Computed values

SOGGA predicts that a Br(Te) center (site 2 of 7) in HfPd3Te7Se [P3m1, #156] (1 in 21) has a DOS within ~0.4 eV of EF of 0.433 states/eV per atom.